Computed values

Formula	Case	Theory	Remark	Reaction energy (each species adsorbed separately) [eV]
elementary step HCHO* ⟶ HCO* + H* on a Rh(111) surface precovered with hexafluoroacetylacetonate at 1.3 nm⁻²	1.57 nm² cell, hfac: hexafluoroacetylacetonate	r²SCAN+rVV10//rev-vdW-DF2	not checked against measurements; the slab's lower magnetic state isn't used	-0.51
the reaction Ir(CH2CHCH2)(CO)* → Ir(CH2CHCH2)* + CO* on Ir(100)	-	RPBE//rev-vdW-DF2	this method puts whole depositions too far uphill	-0.16
loss of one H atom from adsorbed COOH to the Ru(10-15) surface, leaving CO2* and H*, at a CO precoverage of 8.9 per nm²	simulation cell of 1.35 nm² in the surface plane	r²SCAN+rVV10//rev-vdW-DF2	not checked against measurements; the layer rearranges into a higher form than its reference, and a lower one may exist; the search may have missed a lower arrangement of the layer	-0.23
reaction Ru(acac)2(CO)2* → Ru(acac)2(CO)* + CO* on Al-terminated RuAl(100)	acac: acetylacetonate	optB88-vdW//rev-vdW-DF2	this method puts whole depositions too far uphill	-0.55